{"formula": "NaPSn(11-20) slab", "sg": "No. 186", "case": "3.9 Å film", "xc": "TPSS", "ionization potential (IP) [eV]": 3.80}
{"formula": "orthorhombic AsZn(010) slab", "case": "11.0 Å film", "xc": "SCAN", "ionization potential (IP) [eV]": 4.94}
{"formula": "BiSb3S3Te3", "case": "sheet", "xc": "LAK", "remark": "doubtful", "ionization potential (IP) [eV]": 5.43}
{"formula": "Sb2SeTe2", "sg": "R3m", "case": "sheet, 1 layer", "xc": "PBE+D3(BJ)", "remark": "doubtful", "ionization potential (IP) [eV]": 4.88}
{"formula": "YLuO3", "sg": "P63/mmc", "case": "(11-20) surface, 5.5 Å film", "xc": "AM05", "ionization potential (IP) [eV]": 3.89}
{"formula": "Ge2STe(010) slab", "sg": "No. 8", "case": "6.0 Å film", "xc": "HSE06@PBE", "ionization potential (IP) [eV]": 5.29}
{"formula": "Se4Te2W3", "case": "nanosheet", "xc": "DFT-r2SCAN", "ionization potential (IP) [eV]": 5.07}
{"formula": "BiSbSeTe2", "sg": "P2/m", "case": "sheet, 1 layer", "xc": "PBE+D3", "ionization potential (IP) [eV]": 5.07}